Calculated properties

r2SCAN gives the (11-20) facet of SrMg2Zn2In2 intermetallic (space group R-3m, No. 166) (9.2 Å film) a mean nearest-neighbour (NN) spacing of 2.834 Å, a film thickness (nucleus to nucleus) of 7.112 Å and a minimum atomic pair distance r_min of 2.563 Å.
HISS predicts that magnesium nickel oxide (Mg3Ni5O8) (space group R-3m, No. 166) (remark: not the ground state) has a calculated widest band gap in the vicinity of the Fermi level of 4.686 eV, a calculated energy gap between occupied and unoccupied states of 4.686 eV and a largest single-site spin moment (m_max) of 1.779 Bohr magnetons.
r2SCAN predicts that Mg3Au2Ag2 intermetallic (space group R-3m, No. 166) has an a of 4.604 Å, a length of lattice vector c of 20.27 Å, a density of 9.140 g cm⁻³, a mean nearest-neighbour (NN) spacing of 2.800 Å and a minimum atomic pair distance r_min of 2.775 Å.
r2SCAN gives As3La2Pd4Te (space group C222, No. 21) a density of states N(E) averaged over approximately E_F ± 0.4 eV of 0.449 states/eV per atom.